Compound & System & Theory & Remark & Result \\
\hline
bare Ru(0001) & reaction RuO4 → RuO3* + O* at a full inhibitor layer of CF3COOH (bound by CF3COOH → C2O2F3* + ½ H2; 6.3 per nm²), 1.57 nm² cell, gas at 10 Pa & transition-state theory on r2SCAN+rVV10 & not checked against measurements; from a constrained structure, not a true saddle; the inhibitors move aside, over an unknown barrier; the rate leaves out the wait in a deeper state, so may be far too fast; the top may be a constrained point on the way into the layer; with estimated vibrations & Arrhenius activation energy of the reaction from the adsorbed state (250 °C) 2.61 eV; log10 of the prefactor of the reaction from the adsorbed state in s⁻¹ (250 °C) 12.1; log10 of the rate constant of the reaction from the adsorbed state in s⁻¹ (250 °C) -13.1; log10 of the reverse rate constant in s⁻¹ (250 °C) -38.7; log10 of the reaction probability per collision (250 °C) -26.7 \\
amorphous SiO2 with 4.1 OH/nm² & reaction O-H* + Hf(NMe2)4 → O-Hf(NMe2)3* + HNMe2 (Hf(NMe2)4 = tetrakis(dimethylamido)hafnium) at a full inhibitor layer of trimethoxy(phenyl)silane (bound by SiPh(OMe)3 + H* → SiC8H11O2* + CH4O; 2.1 per nm²), less one molecule per cell,, 1.45 nm² supercell, gas pressure 10 Pa & transition-state theory on rev-vdW-DF2//r2SCAN+rVV10 & not checked against measurements; a higher saddle may lie on the way; an unconfirmed saddle; one patch of a glass that a learned potential made; the reference layer relaxed to a lower form; the slab has a lower form; with estimated vibrations & Arrhenius activation energy of the reaction from the adsorbed state (250 °C) 0.27 eV; log10 of the rate constant of the reaction from the adsorbed state in s⁻¹ (250 °C) 8.2; log10 of the reverse rate constant in s⁻¹ (250 °C) 0.5; log10 of the reaction probability per collision (250 °C) -3.1 \\
amorphous Al2O3 with 7.2 OH/nm² & reaction O-H* + MoO2Cl2 → O-MoO2Cl* + HCl at a full inhibitor layer of benzotriazole (bound by benzotriazole + OH* → C6H4N3* + H2O; 3.6 per nm²), less one molecule per cell,, 1.11 nm² supercell, gas pressure 10 Pa & transition-state theory on rev-vdW-DF2//r2SCAN+rVV10 & not checked against measurements; one patch of a glass that a learned potential made; the slab has a lower form; with estimated vibrations & Arrhenius activation energy of the reaction from the adsorbed state (400 °C) 1.01 eV; log10 of the rate constant of the reaction from the adsorbed state in s⁻¹ (400 °C) 5.7; log10 of the reverse rate constant in s⁻¹ (400 °C) 11.3; log10 of the reaction probability per collision (400 °C) -4.2 \\
amorphous Si3N4 with 4.3 NH2 and 4.3 NH per nm² & reaction N-H* + MoOF4 → N-MoOF3* + HF at a full inhibitor layer of acetylacetone (enol) (bound by Hacac + NH2* → C5H7O2* + NH3; 3.4 per nm²), less one molecule per cell,, 1.16 nm² cell, gas at 10 Pa & transition-state theory on HSE06-D3(BJ)//r2SCAN+rVV10 & not checked against measurements; its edge-sharing tetrahedra may be unusually reactive; one patch of a glass that a learned potential made; the slab has a lower form; with estimated vibrations & Arrhenius activation energy of the reaction from the adsorbed state (400 °C) 1.82 eV; log10 of the rate constant of the reaction from the adsorbed state in s⁻¹ (400 °C) -0.4; log10 of the reaction probability per collision (400 °C) -9.6 \\
amorphous HfO2 with 6.7 OH/nm² & reaction O-H* + Hf(MeCp)2Me(OMe) → O-Hf(MeCp)2Me* + MeOH (Hf(MeCp)2Me(OMe) = methoxo(methyl)bis(methylcyclopentadienyl)hafnium) at a full inhibitor layer of acetic acid (bound by AcOH + OH* → C2H3O2* + H2O; 6.7 per nm²), less one molecule per cell,, 1.19 nm² supercell, gas pressure 10 Pa & transition-state theory on optB88-vdW//r2SCAN+rVV10 & not checked against measurements; a surface atom is drawn up, over an unknown barrier; an unconfirmed saddle; one patch of a glass that a learned potential made; with estimated vibrations & Arrhenius activation energy of the reaction from the adsorbed state (250 °C) 1.41 eV; log10 of the rate constant of the reaction from the adsorbed state in s⁻¹ (250 °C) -2.8; log10 of the reverse rate constant in s⁻¹ (250 °C) 7.1; log10 of the reaction probability per collision (250 °C) -12.7 \\
Co(0001) (clean surface) & reaction Hf(NMe2)4 → C8H23HfN4* + H* (by C-H scission; Hf(NMe2)4 = tetrakis(dimethylamido)hafnium) at a full inhibitor layer of ethanol (bound by EtOH → C2H5O* + ½ H2; 5.4 per nm²), less one molecule per cell,, 1.47 nm² supercell, gas pressure 10 Pa & transition-state theory on optB88-vdW//r2SCAN+rVV10 & not checked against measurements; the reference layer relaxed to a lower form; with estimated vibrations & Arrhenius activation energy of the reaction from the adsorbed state (250 °C) 1.33 eV; log10 of the rate constant of the reaction from the adsorbed state in s⁻¹ (250 °C) -2.9; log10 of the reverse rate constant in s⁻¹ (250 °C) 7.9; log10 of the reaction probability per collision (250 °C) -15.1 \\
bare W(110) & reaction [C4H10O3P]H* + Hf(OtBu)4 → [C4H10O3P]Hf(OtBu)3* + tBuOH (Hf(OtBu)4 = tetrakis(tert-butoxo)hafnium) at a full inhibitor layer of butylphosphonic acid (bound by BuPO3H2 → PC4H10O3* + ½ H2; 5.4 per nm²), less one molecule per cell,, 1.48 nm² cell, gas at 10 Pa & transition-state theory on rev-vdW-DF2//r2SCAN+rVV10 & not checked against measurements; a higher saddle may lie on the way; an inhibitor lifts off the surface, over an unknown barrier; an unconfirmed saddle; the reference layer relaxed to a lower form; with estimated vibrations & Arrhenius activation energy of the reaction from the adsorbed state (250 °C) 0.91 eV; log10 of the rate constant of the reaction from the adsorbed state in s⁻¹ (250 °C) 0.9; log10 of the reaction probability per collision (250 °C) -14.4 \\
bare TiN(100) slab & reaction Ru(EtCp)2 → C14H17Ru* + H* (by C-H scission, on the surface's metal atoms; Ru(EtCp)2 = bis(ethylcyclopentadienyl)ruthenium) at a full inhibitor layer of hexanethiol (bound by HexSH → C6H13S* + ½ H2; 5.6 per nm²), less one molecule per cell,, 1.78 nm² supercell, gas pressure 10 Pa & transition-state theory on r2SCAN+rVV10 & not checked against measurements; from a constrained structure, not a true saddle; with estimated vibrations & Arrhenius activation energy of the reaction from the adsorbed state (250 °C) 3.17 eV; log10 of the prefactor of the reaction from the adsorbed state in s⁻¹ (250 °C) 13.5; log10 of the rate constant of the reaction from the adsorbed state in s⁻¹ (250 °C) -17.1; log10 of the reaction probability per collision (250 °C) -29.5 \\
Mo(110) (clean surface) & reaction MoO2Br2 → MoOBr2* + O* at a full inhibitor layer of acetylacetone (enol) (bound by Hacac → C5H7O2* + ½ H2; 3.3 per nm²), 1.54 nm² supercell, gas pressure 10 Pa & transition-state theory on rev-vdW-DF2//r2SCAN+rVV10 & not checked against measurements; from a constrained structure, not a true saddle; the adsorbed precursor is ionized, so this holds only at about one per cell; the top may be a constrained point on the way into the layer; with estimated vibrations & Arrhenius activation energy of the reaction from the adsorbed state (400 °C) 0.81 eV; log10 of the rate constant of the reaction from the adsorbed state in s⁻¹ (400 °C) 6.3; log10 of the forward rate per site in s⁻¹, ignoring the reverse reaction (400 °C) -2.4 \\
Cu(111) (clean surface) & reaction HfCl4 → HfCl3* + Cl* at a full inhibitor layer of acetic acid (bound by AcOH → C2H3O2* + ½ H2; 6.7 per nm²), 1.48 nm² supercell, gas pressure 10 Pa & transition-state theory on optB88-vdW//r2SCAN+rVV10 & not checked against measurements; from a constrained structure, not a true saddle; the inhibitors move aside, over an unknown barrier; the top may be a constrained point on the way into the layer; with estimated vibrations & Arrhenius activation energy of the reaction from the adsorbed state (250 °C) 0.42 eV; log10 of the rate constant of the reaction from the adsorbed state in s⁻¹ (250 °C) 9.5; log10 of the reverse rate constant in s⁻¹ (250 °C) 0.6; log10 of the reaction probability per collision (250 °C) -0.1 \\
amorphous Ta2O5 with 4.7 OH per nm² & reaction C3H9OSi* + H2 → C3H10OSi + H* at a full inhibitor layer of (dimethylamino)trimethylsilane (bound by SiMe3(NMe2) + H* → SiC3H9* + C2H7N; 3.9 per nm²), 1.27 nm² cell, gas at 10 Pa & transition-state theory on optB88-vdW//r2SCAN+rVV10 & r2SCAN+rVV10 missed its lab check on layers' densities and losses; one patch of a glass that a learned potential made; the slab has a lower form & Arrhenius activation energy of the reaction from the adsorbed state (250 °C) 1.71 eV; log10 of the rate constant of the reaction from the adsorbed state in s⁻¹ (250 °C) -6.9; log10 of the reaction probability per collision (250 °C) -19.3 \\